Computed values

Compound  Space group  Case  Method  Result
ThMoTe2O9  C2/c  -  r2SCAN meta-GGA  density 6.19 g/cm³; energy above competing phases -7 meV/atom; cohesive energy 5.34 eV/atom
SbHPOBr3F6  Pnma  -  r2SCAN+rVV10  density 3.57 g/cm³; energy above competing phases 130 meV/atom; cohesive energy 3.41 eV/atom
Pr3Co3Ga  Cmcm  no spin  r2SCAN meta-GGA  density 7.81 g/cm³; states at Fermi level 1.233 per eV per atom
ScZr9Al2  P4/mmm  -  r2SCAN meta-GGA  density 5.83 g/cm³; energy above competing phases 39 meV/atom; cohesive energy 5.37 eV/atom; states at Fermi level 1.04 per eV per atom